r2SCAN run on LaYIn6 (space group P4/mmm) finished: lattice constant a = 4.694 Å, lattice constant c = 9.385 Å
r2SCAN run on bixbyite diindium trioxide, Hf_In (site 1 of 2), on 1 of 16 sublattice sites finished: lattice constant a = 10.20 Å, mean distance from the doped site to its 6 nearest neighbours = 2.095 Å, change in volume per atom = 0.675 %